Formula; Space group; Case; Theory; Remark; net spin within the atom's Voronoi cell [electrons]
monoclinic HfO2; P21/c; Al on Hf's site next to Sc on Hf's site, charge -1, spin 1/2, about C1 symmetry, nucleus: Hf with 7 O at 2.04 to 2.25 Å, 6.7 Å from the atom with the most spin; hybrid DFT (HSE06); this charge is never the stable one; 0.000
4H-SiC; -; C vacancy paired with a vanadium-on-Si substitution, 4H polytype, charge -2, spin 1/2, on the hexagonal site of C and the quasi-cubic site of Si, about Cs symmetry, nucleus: V with 3 C at 2.12 to 2.26 Å and 3 Si at 2.49 to 2.59 Å, part of the defect and with the most spin; DD-PBE0 on HSE06 geometries; -; 1.096